Within ωB97M-V//r²SCAN+rVV10 with a CCSD(T) cluster correction, the etch step (*O)3SiF + HF(g) + H2O(g) → (*O)2SiF2 + *OH + H2O(g) (HF breaking the Si-O back bond, with H2O as the proton's relay) on hydroxylated (101) surface of α-cristobalite SiO2 with 4.9 single silanol groups nm⁻² (1.63 nm² surface cell) (remark: r2SCAN+rVV10 missed its lab check on barriers; a lower path may exist) is found to have an intrinsic activation energy (relative to the adsorbed reactant) of 1.48 eV, an ETS − E_separated reactants of 0.32 eV and a transition-state energy relative to the adsorbed products of 0.63 eV.